Relaxed structures from a DFT study of the gas-phase protolysis RhClF5 + HCl → RhCl2F4 + HF

They can include metastable forms and fragments. Learned potentials proposed many of the starting structures.

A free molecule (2 Cl, 4 F and 1 Rh atoms, quartet), relaxed in ωB97X-D3(BJ):
7
pbc="F F F"
Rh -0.044 0.174 0.086
Cl 1.234 -1.767 0.169
Cl -0.461 -1.288 -1.673
F -1.319 -0.693 1.034
F 0.524 1.085 1.581
F -1.194 1.565 -0.276
F 1.261 0.924 -0.921

An intermediate (2 Cl, 5 F, 1 H and 1 Rh atoms, quartet), relaxed in ωB97X-D3(BJ):
9
pbc="F F F"
Rh -0.047 0.169 0.711
Cl 0.163 -0.695 2.664
F 0.268 -1.519 -0.111
F 1.712 0.554 0.487
F -0.25 1.012 -1.3
F -1.829 -0.136 0.563
F -0.355 1.83 1.446
Cl 0.397 -1.505 -2.54
H -0.058 0.289 -1.92

An intermediate (2 Cl, 5 F, 1 H and 1 Rh atoms, quartet), relaxed in ωB97X-D3(BJ):
9
pbc="F F F"
Rh -0.028 -0.021 0.731
Cl -0.019 1.253 2.457
F -0.037 -1.289 -1.054
F -0.172 -1.516 1.799
F -1.825 0.015 0.48
F 1.773 -0.218 0.636
F 0.117 1.482 -0.427
Cl 0.166 0.985 -2.807
H 0.025 -0.691 -1.816
